Computed values

Formula; Space group; Theory; Remark; Result
monoclinic LiY2NbO6; P2_1/c, no. 14; HSE06 hybrid DFT; -; "calculated smallest direct gap 5.30 eV; calculated Eg^SOC 5.15 eV"
cubic LaPtSb; F-43m, no. 216; r2SCAN+rVV10; -; "shear modulus of elasticity 30.2 GPa; modulus of elasticity 81.9 GPa; transverse contraction ratio 0.36; mass density 9.59 g/cm³; K 95.8 GPa; universal anisotropy index A^U 1.3"
orthorhombic Ca3Mg9Rh2; Immm, no. 71; r2SCAN meta-GGA; -; "Im ε_inter at ħω = 3 eV 5.3; Im ε_inter at ħω = 5 eV 3.1"
monoclinic Li2YPaSe4; P2/m, no. 10; r2SCAN meta-GGA; -; total magnetic moment per atom 0.0 μB/atom
orthorhombic La6Zn5In; Cmmm, no. 65; r2SCAN meta-GGA; -; "absorption cross section per unit volume of a small sphere in water from 400 to 700 nm 19 μm²/μm³; absorption cross section per unit volume of a small sphere in water from 700 to 1350 nm 4.7 μm²/μm³"
monoclinic BeAlF5; C2/c, no. 15; r2SCAN meta-GGA; -; "Al 3p orbital occupancy per atom 0.5; Al 3p-band center vs. VBM (occupied states) -3.50 eV; F 2p orbital occupancy per atom 5.6; F 2p-band center vs. VBM (occupied states) -1.91 eV"
rhombohedral FeTi3Sb2(PO4)6; R3, no. 146; r2SCAN+U; -; "magnitude of the Fe spin magnetic moment with spin-orbit coupling 3.40 Bohr magnetons; total ms (with SOC) 6.00 μB per formula unit"
tetragonal YZnGe2; I4/mmm, no. 139; r2SCAN meta-GGA; -; "Im ε_inter at ħω = 0.5 eV 87; Im ε_inter at ħω = 0.75 eV 53; Im ε_inter at ħω = 1 eV 32; Im ε_inter at ħω = 1.25 eV 23; Im ε_inter at ħω = 1.5 eV 21; Im ε_inter at ħω = 2 eV 13"
Rb(O2)F2; P-1; r2SCAN+rVV10; -; formation energy from the elements -1.2 eV per atom
monoclinic BiPtO3; P2_1/m, no. 11; r2SCAN meta-GGA; -; "mean Bi Bader volume 17.2 Å³; mean Pt Bader volume 15.2 Å³; mean O Bader volume 11.2 Å³"
hexagonal TiVInC; P6_3mc, no. 186; r2SCAN meta-GGA; metallic, and in good metals electrons carry most of the heat; "electron thermal conductivity ke at 300 K (WF law) 16 W m⁻¹ K⁻¹; B/G 1.37; longitudinal wave velocity 6.47 km s⁻¹; transverse sound velocity 3.93 km s⁻¹; vm 4.34 km s⁻¹; characteristic Debye temperature Θ 535 K; κL,min 1.4 W m⁻¹ K⁻¹"
rhombohedral PbSc3(BO3)4; R32, no. 155; r2SCAN meta-GGA; -; formation energy from the elements -2.9 eV per atom
monoclinic KCuP2Se5; P2_1/c, no. 14; r2SCAN+rVV10; -; effective mass of electrons 1.60 mₑ
rhombohedral Ti2Rh3In2; R-3m, no. 166; r2SCAN meta-GGA; -; "absorption cross section per unit volume of a small sphere in water from 400 to 700 nm 9.0 μm²/μm³; absorption cross section per unit volume of a small sphere in water from 700 to 1350 nm 4.6 μm²/μm³"
monoclinic Sc6ZnAl3; P2_1/m, no. 11; r2SCAN meta-GGA; -; "Sc 3d orbital occupancy per atom 1.9; band center ε_3d − EF of occupied Sc states -1.34 eV; Zn 3d orbital occupancy per atom 9.9; band center ε_3d − EF of occupied Zn states -7.21 eV; Al 3p orbital occupancy per atom 2.6; band center ε_3p − EF of occupied Al states -2.21 eV"
Cu2HfSe2S; C2/m; r2SCAN meta-GGA; -; "B/G 2.18; longitudinal wave velocity 3.67 km s⁻¹; transverse sound velocity 1.96 km s⁻¹; vm 2.19 km s⁻¹; characteristic Debye temperature Θ 239 K; κL,min 0.57 W m⁻¹ K⁻¹"
tetragonal Ca5Cd3; P4/mmm, no. 123; r2SCAN meta-GGA; -; mean atomic volume 32 A^3/atom
orthorhombic HfFeIr; Imma, no. 74; r2SCAN meta-GGA; -; "Hf 5d projected DOS at the Fermi level (states/eV per Hf atom) 0.57; Fe 3d projected DOS at the Fermi level (states/eV per Fe atom) 0.60; Ir 5d projected DOS at the Fermi level (states/eV per Ir atom) 0.30"
Y4CoBi; C2/c; r2SCAN meta-GGA; -; average local spin moment of cobalt inside atom-centered spheres 1.20 Bohr magnetons
monoclinic CeInSn2Br8; P2/m, no. 10; HSE06 hybrid DFT; -; calculated smallest direct gap 2.95 eV
C16H16Cl2O2Sn; Cc; r2SCAN+rVV10; -; "mean Sn Bader volume 15.7 Å³; mean H Bader volume 7.0 Å³; mean C Bader volume 11.1 Å³; mean O Bader volume 15.7 Å³; mean Cl Bader volume 30.4 Å³"
triclinic C5H11N13O7; P-1, no. 2; r2SCAN+rVV10; -; "average Bader charge of C 1.49 e; average Bader charge of H 0.55 e; average Bader charge of O -0.67 e; average Bader charge of N -0.67 e"
tetragonal Ti2AuZn; P4/mmm, no. 123; r2SCAN meta-GGA; -; "Im ε_inter at ħω = 3 eV 13; Im ε_inter at ħω = 5 eV 6.7"
monoclinic Ag2MnO2(PO4); C2/m, no. 12; r2SCAN+U; -; "average Bader charge of Ag 0.87 e; average Bader charge of Mn 2.03 e; average Bader charge of P 3.88 e; average Bader charge of O -1.27 e"
triclinic C17H16O4; P1, no. 1; r2SCAN+rVV10; -; formation energy from the elements -0.2 eV per atom
triclinic C9H7NaO7; P-1, no. 2; r2SCAN+rVV10; -; "electron effective mass at 3° from the b axis 5.1 mₑ; electron effective mass at 17° from the normal to the ab plane 30 mₑ; me* at 23° from the (100) plane normal 36 mₑ"
rhombohedral Mg2NiCu3; R-3m, no. 166; r2SCAN meta-GGA; -; "NN Cu–Cu separation 2.43 angstrom; Ni–Cu nearest-neighbor distance 2.46 angstrom; Mg–Ni nearest-neighbor distance 2.84 angstrom"
Ba5Ag2F12; C2/m; r2SCAN meta-GGA; -; "average Bader charge of Ag 0.74 e; average Bader charge of Ba 1.71 e; average Bader charge of F -0.84 e"
ScCo3Si7; R-3c; r2SCAN meta-GGA; -; "average Bader charge of Sc 1.63 e; average Bader charge of Co -0.90 e; average Bader charge of Si 0.15 e"
orthorhombic UTcS3; Pnma, no. 62; r2SCAN meta-GGA; -; density of states at the Fermi level with spin-orbit coupling 0.48 per eV per atom
CoPtCl6; C2/c; r2SCAN+U+rVV10; -; Curie–Weiss temperature -4.1 K
hexagonal Mg5Ni9P7; P-6, no. 174; r2SCAN meta-GGA; -; N(EF) 0.48 per eV per atom